r2SCAN+rVV10 gives Ca₈Bi₃Sb₃ (C2, #5) a 5p-projected electron count per Sb site in the occupied bands of 4.8 and an occupied Sb 5p band center relative to the Fermi level of -1.38 eV. DFT (r2SCAN) predicts that V₄CrGa (C2/m, #12) has a DOS at E_F of 0.71 per eV per atom. r2SCAN+rVV10 predicts that Cs₂AcBiSe₄ (P2/m, #10) has a convex hull distance ΔE_hull of 11 meV/atom, a cohesive energy of 3.85 eV/atom, a mass per unit volume of 5.89 g/cm3 and a spin-orbit-corrected formation energy per atom of -1.463 eV/atom. r2SCAN+U predicts that BaMo₂(PO₄)₃ (R3̄c, #167) has an unscreened free-electron (Drude) plasma energy of 0.41 eV, a lowest plasmon energy of 0.57 eV, a width of the transparency window above the plasmon of 0.00 eV, a solar absorptance of an opaque sample of 92 %, a luminous transmittance T_lum for a 10 nm thin film of 96 % and an average interband ε₂ between 800 and 2500 nm of 0.99. r2SCAN+rVV10 gives CsMnP (P4/nmm, #129) a basal-plane hole effective mass of 0.60 mₑ. DFT (r2SCAN) predicts that Ba2Mg4ZnGa3 (P-4m2) has a DOS at E_F of 0.68 per eV per atom. DFT (r2SCAN) gives TiPt₂Cu (Pmmn, #59) a real permittivity ε′ at 633 nm of 7.7 and an imaginary part of the dielectric constant at a wavelength of 633 nm of 28. DFT (r2SCAN) predicts that Y3Rh3InSn2 (Amm2) has a reflectance dip wavelength of 670 nm and a R at the reflectance dip of 43 %.